Simulation summary

α-cristobalite SiO2(101) with 4.9 single silanols per nm², reaction O-H* + Mo(NtBu)2(NMe2)2 → O-Mo(NtBu)2(NMe2)* + HNMe2 (first ligand exchange), 1.63 nm² cell; ωB97M-V//r2SCAN+rVV10 (remark: not checked against measurements); pre-reaction adsorption energy, negative when bound: -1.21 eV; net reaction energy including product desorption, from separated reactants to separated products: -1.21 eV; reaction energy from separated reactants to separated products, best site found: -1.40 eV; ΔE_rxn from the separated reactants to the adsorbed products, prior to desorption: -1.76 eV; E_des (product): 0.55 eV
otherwise H-saturated Si(110), reaction H2O(g) → OH* + H* (dissociative adsorption) at two bonded surface atoms (bare Si and bare Si), lateral cell area of 1.25 nm²; RPBE//r2SCAN+rVV10 (remark: not checked against measurements); pre-reaction adsorption energy, negative when bound: -0.42 eV; reaction energy relative to the separated reactants: -2.25 eV